InAl5P6 (P31m, No. 157) / DFT-PBEsol (remark: without LO-TO splitting) / top zone-centre optical mode: 444 cm-1